Simulation summary

MgSnAsP (I212121) | AMSET without the carriers' screening of phonons (r²SCAN's bands fitted to HSE06's, with spin-orbit coupling) | S (AMSET, ne = 10¹⁹ cm⁻³, T = 600 K) -150 μV/K | Fröhlich scattering rate for electrons in the pristine material at 600 K 26.3 per ps | relative contribution of polar optical phonons to electron scattering in the pure crystal at 600 K 95 % | electron conductivity σn at 600 K (10¹⁹ electrons/cm³, AMSET) 329 S/cm
Ga4GeSb2Te (I-42m) | AMSET without the carriers' screening of phonons (r²SCAN's bands fitted to HSE06's, with spin-orbit coupling) | S (AMSET, ne = 10¹⁹ cm⁻³, T = 600 K) -239 μV/K | Fröhlich scattering rate for electrons in the pristine material at 600 K 13.5 per ps
AgGaTeSe (Cc) | AMSET without the carriers' screening of phonons (r²SCAN's bands fitted to HSE06's, with spin-orbit coupling) | S (AMSET, ne = 10¹⁹ cm⁻³, T = 600 K) -138 μV/K | Fröhlich scattering rate for electrons in the pristine material at 600 K 39.7 per ps | relative contribution of polar optical phonons to electron scattering in the pure crystal at 600 K 93 %
Ga8As7P (F-43m) | AMSET without the carriers' screening of phonons (r²SCAN's bands fitted to HSE06's, with spin-orbit coupling) | S (AMSET, ne = 10¹⁹ cm⁻³, T = 600 K) -113 μV/K | Fröhlich scattering rate for electrons in the pristine material at 600 K 11.5 per ps | relative contribution of polar optical phonons to electron scattering in the pure crystal at 600 K 91 % | electron conductivity σn at 600 K (10¹⁹ electrons/cm³, AMSET) 899 S/cm
Cu2CdSiSe4 (I-42m), temperature: 600, bands: hse06, carriers: electrons, doping: 19 | AMSET without the carriers' screening of phonons (r²SCAN's bands fitted to HSE06's, with spin-orbit coupling) | S (AMSET, ne = 10¹⁹ cm⁻³, T = 600 K) -161 μV/K
MgCdSn2As4 (I-4) | AMSET without the carriers' screening of phonons (r²SCAN's bands fitted to HSE06's, with spin-orbit coupling) | S (AMSET, ne = 10¹⁹ cm⁻³, T = 600 K) -100 μV/K | Fröhlich scattering rate for electrons in the pristine material at 600 K 17.2 per ps | relative contribution of polar optical phonons to electron scattering in the pure crystal at 600 K 94 % | electron conductivity σn at 600 K (10¹⁹ electrons/cm³, AMSET) 877 S/cm
Cu4HfSe4 (copper hafnium selenide) (P-43m), temperature: 600, bands: hse06, carriers: electrons, doping: 19 | AMSET without the carriers' screening of phonons (r²SCAN's bands fitted to HSE06's, with spin-orbit coupling) | S (AMSET, ne = 10¹⁹ cm⁻³, T = 600 K) -486 μV/K | AMSET-calculated power factor (PF) at 600 K, maximised over electron concentration 34.9 μW/(cm K²) | AMSET power factor at 600 K and optimal electron doping along the most favourable axis 34.9 μW/(cm K²) | best-to-worst-axis S²σ ratio at 600 K from AMSET, at the electron concentration that maximizes the best-axis S²σ 1.0 | maximum n-type thermoelectric figure of merit at 600 K for an assumed κL 1.00
ZnAlSbTe (R3m) | AMSET without the carriers' screening of phonons (r²SCAN's bands fitted to HSE06's, with spin-orbit coupling) | S (AMSET, ne = 10¹⁹ cm⁻³, T = 600 K) -330 μV/K | Fröhlich scattering rate for electrons in the pristine material at 600 K 35.8 per ps | relative contribution of polar optical phonons to electron scattering in the pure crystal at 600 K 84 %